Computed values

At the PBEsol ΔSCF on r2SCAN+rVV10 geometries level, a surface Ge atom (bonded to 3 Ge, and to Si of the adsorbate; level with the adsorbate-free surface's top heavy atom) beside the adsorbed product of the step Ge-H* + Si2Cl6 → Ge-Si(SiCl3)Cl2* + HCl (SiCl3 = trichlorosilyl) on Ge(100)-(2×1), with one H on each dimer atom (coverage 0.78 per nm²) (remark: its lab check passed, but had no case like this; a 3p hole stands in for the 3d one; the product may have lower forms) shows a binding energy Eb of the germanium 3d5/2 level with respect to the vacuum level of the surface without adsorbates (calibrated to one measured line) of 33.77 eV and a binding energy offset of the germanium 3d5/2 photoemission peak from the substrate's own peak of 0.06 eV.